Task: estimate the r2SCAN ΔSCF on r2SCAN+rVV10 geometries result for a surface N atom (bonded to 2 H and Hf, and to O of the adsorbate; donating an H bond to O; 0.8 Å above the adsorbate-free surface's top heavy atom) beside intact adsorbed O3 on aminated m-HfO2(001) with 3.8 bridging NH2/nm² and 3.8 bridging OH/nm² (adsorbed at a surface density of 0.95 × 10¹⁴ per cm²) (remark: its lab check passed, but had no case like this; the surface is metastable, as it has a lower form; at best metastable, as a reacted form is lower; a bond of the surface opens).
Answer: core-level N 1s binding energy (from the vacuum level of the adsorbate-free surface, calibrated to one measured line) 405.40 eV

Task: estimate the DFT (LDA) result for layered hexagonal (held flat) GaN with Mg on 4.17% of the cation sites and Ge on 4.17% of the cation sites (stress-free, one quasi-random Ga44Mg2Ge2N48 cell) (remark: the same calculation in HSE06 missed its lab check).
Answer: theoretical band gap (counting any defect levels) 1.58 eV

Task: estimate the LAK ΔSCF on r2SCAN geometries result for a Zn atom (neighbours O at 1.93, 1.98 and 2.04 Å; H at 1.70 Å; nearest metal In at 2.88 Å; 1.7 Å from the defect) at an O vacancy holding one H (charge -1; as H on metal; the missing O was bonded to 2 In, 1 Ga and 1 Zn; nearest metals In at 1.7 Å, Zn at 2.2 Å, Ga at 2.3 Å, In at 3.1 Å and Ga at 3.4 Å) in non-crystalline In–Ga–Zn oxide with [In]:[Ga]:[Zn] = 2:3:1 (remark: not checked against measurements; a learned potential made the glass; it may ionize in a larger cell; metals trap two of the electrons, and in HSE06 such forms are almost never as stable as charge +1; without the cell's charged background, about 0.2 eV higher per unit of positive charge).
Answer: core-level Zn 2p binding-energy shift (relative to its element's mean in the defect-free film) -0.26 eV

Task: estimate the ωB97X-D3(BJ) result for the gas-phase conversion of NiClF to NiF2 via protonolysis by HF with release of HCl.
Answer: Ni-F distance (new bond in the first product) 1.71 Å, Ni-F Mayer bond order (new bond in the first product) 0.91, Hirshfeld charge on the Ni in the first product 0.57 e, H-Cl distance (new bond in the second product) 1.28 Å and H-Cl Mayer bond order (new bond in the second product) 0.99